{"formula": "gas-phase electron-impact dissociative ionization InClI2 + e⁻ → Cl⁺ + InI2 + 2e⁻", "xc": "PBE0-D3(BJ)//ωB97X-D3(BJ)", "remark": "not checked against measurements", "minimum energy thermochemically required for the reaction at 0 K [eV]": 16.51}
{"formula": "dissociative electron attachment to gas-phase TaF5(OH2) giving TaF4(OH2)⁻ (a weakly bound complex of fragments) + F", "xc": "PBE0-D3(BJ)//ωB97X-D3(BJ)", "remark": "not checked against measurements", "minimum energy thermochemically required for the reaction at 0 K [eV]": 4.57}
{"formula": "gas-phase dissociative ionization e⁻ + ZrMe2 → ZrMe⁺ + CH3 + 2 e⁻", "xc": "ωB97M-V//ωB97X-D3(BJ)", "remark": "not checked against measurements; a ground state's spin is unsure", "minimum energy thermochemically required for the reaction at 0 K [eV]": 9.12}
{"formula": "gas-phase dissociative ionization e⁻ + AlMe3(NCMe) → AlMe2(NCMe)⁺ + CH3 + 2 e⁻", "case": "NCMe: acetonitrile", "xc": "ωB97M-V//ωB97X-D3(BJ)", "remark": "not checked against measurements", "minimum energy thermochemically required for the reaction at 0 K [eV]": 8.16}
{"formula": "gas-phase dissociative ionization e⁻ + TaEtCl4 → TaEtCl3 + Cl⁺ + 2 e⁻", "xc": "B2GP-PLYP-D3(BJ)//ωB97X-D3(BJ)", "remark": "not checked against measurements", "minimum energy thermochemically required for the reaction at 0 K [eV]": 16.85}
{"formula": "gas-phase ion-pair formation e⁻ + BH(NEt2) → BH⁻ + NEt2⁺ (rearranged) + e⁻", "xc": "CCSD(T)//ωB97X-D3(BJ)", "remark": "not checked against measurements", "minimum energy thermochemically required for the reaction at 0 K [eV]": 9.51}
{"formula": "EI fragmentation pathway ClO + e⁻ → O⁺ + Cl + 2e⁻ (gas phase)", "xc": "PBE0-D3(BJ)//ωB97X-D3(BJ)", "remark": "not checked against measurements", "minimum energy thermochemically required for the reaction at 0 K [eV]": 16.65}
{"formula": "electron ionization of gaseous HfCl2(NH3) with neutral loss of HfCl2 to leave NH3⁺ and 2 free electrons", "xc": "CCSD(T)//ωB97X-D3(BJ)", "remark": "not checked against measurements; spin-contaminated", "minimum energy thermochemically required for the reaction at 0 K [eV]": 10.90}
{"formula": "gas-phase dissociative ionization e⁻ + Mn(EtCp) → Mn⁺ + EtCp + 2 e⁻", "xc": "PBE0-D3(BJ)//ωB97X-D3(BJ)", "remark": "not checked against measurements", "minimum energy thermochemically required for the reaction at 0 K [eV]": 9.61}
{"formula": "the gas-phase ion-pair formation e⁻ + HOCH2CH2OH → HOCH2CH2O⁺ (rearranged) + H⁻ + e⁻", "case": "parent molecule: ethylene glycol", "xc": "CCSD(T)//ωB97X-D3(BJ)", "remark": "not checked against measurements", "minimum energy thermochemically required for the reaction at 0 K [eV]": 10.26}
{"formula": "GeCl2I + I⁻ channel of DEA to gaseous GeCl2I2", "xc": "PBE0-D3(BJ)//ωB97X-D3(BJ)", "remark": "not checked against measurements", "minimum energy thermochemically required for the reaction at 0 K [eV]": -0.55}
{"formula": "e + RuI(CO)4 → CO + RuI(CO)3+ + 2e (dissociative ionization, gas phase)", "xc": "r²SCAN-D4//ωB97X-D3(BJ)", "remark": "not checked against measurements", "minimum energy thermochemically required for the reaction at 0 K [eV]": 9.14}
{"formula": "gas-phase dissociative ionization e⁻ + AlCl3(NMe3) → AlCl2(NMe3)⁺ + Cl + 2 e⁻", "xc": "r²SCAN-D4//ωB97X-D3(BJ)", "remark": "not checked against measurements", "minimum energy thermochemically required for the reaction at 0 K [eV]": 11.19}
{"formula": "EI fragmentation pathway InH + e⁻ → In⁺ + H + 2e⁻ (gas phase)", "xc": "r²SCAN-D4//ωB97X-D3(BJ)", "remark": "not checked against measurements", "minimum energy thermochemically required for the reaction at 0 K [eV]": 8.33}
{"formula": "gas-phase dissociative electron attachment e⁻ + BMe2(OEt) → BMe2⁻ + OEt", "xc": "B2GP-PLYP-D3(BJ)//ωB97X-D3(BJ)", "remark": "not checked against measurements; a structure keeps a stray imaginary mode", "minimum energy thermochemically required for the reaction at 0 K [eV]": 5.84}
{"formula": "gas-phase dissociative electron attachment e⁻ + Al(vinyl)2 → Al(vinyl)⁻ + C2H3", "xc": "ωB97M-V//ωB97X-D3(BJ)", "remark": "not checked against measurements", "minimum energy thermochemically required for the reaction at 0 K [eV]": 2.11}
{"formula": "NbCl + F⁻ channel of DEA to gaseous NbFCl", "xc": "r²SCAN-D4//ωB97X-D3(BJ)", "remark": "not checked against measurements", "minimum energy thermochemically required for the reaction at 0 K [eV]": 3.13}
{"formula": "gas-phase dissociative electron attachment e⁻ + Hf(MeCp)2Me(OMe) → Hf(MeCp)2(OMe) + CH3⁻", "xc": "ωB97M-V//ωB97X-D3(BJ)", "remark": "not checked against measurements", "minimum energy thermochemically required for the reaction at 0 K [eV]": 2.81}
{"formula": "gas-phase dissociative ionization e⁻ + GaCl(NMe2)2 → GaCl(NMe2) + NMe2⁺ + 2 e⁻", "xc": "ωB97M-V//ωB97X-D3(BJ)", "remark": "not checked against measurements; a ground state's spin is unsure; the ion is taken intact, though it has a lower isomer", "minimum energy thermochemically required for the reaction at 0 K [eV]": 11.92}
{"formula": "gas-phase electron-impact dissociative ionization InH3(AsH3) + e⁻ → H⁺ + InH2(AsH3) + 2e⁻", "xc": "PBE0-D3(BJ)//ωB97X-D3(BJ)", "remark": "not checked against measurements", "minimum energy thermochemically required for the reaction at 0 K [eV]": 16.60}
{"formula": "electron-impact cracking of GaCl3(AsH3) gas to GaCl2(AsH3)⁺ + Cl + 2e⁻", "xc": "ωB97M-V//ωB97X-D3(BJ)", "remark": "not checked against measurements", "minimum energy thermochemically required for the reaction at 0 K [eV]": 11.07}
{"formula": "gas-phase dissociative ionization e⁻ + TiCp(NMe2) → Ti(NMe2)⁺ + Cp + 2 e⁻", "xc": "B2GP-PLYP-D3(BJ)//ωB97X-D3(BJ)", "remark": "not checked against measurements; an electronic state is unsure", "minimum energy thermochemically required for the reaction at 0 K [eV]": 10.34}
{"formula": "dipolar dissociation (DD) channel e⁻ + AlH(CF3) → H⁻ + [Al(CF3)]⁺ + e⁻ (gas phase)", "xc": "PBE0-D3(BJ)//ωB97X-D3(BJ)", "remark": "not checked against measurements", "minimum energy thermochemically required for the reaction at 0 K [eV]": 9.82}
{"formula": "polar dissociation of an isolated MgCl(NH2) molecule to MgCl⁺ and NH2⁻ by electron impact", "xc": "ωB97M-V//ωB97X-D3(BJ)", "remark": "not checked against measurements", "minimum energy thermochemically required for the reaction at 0 K [eV]": 10.56}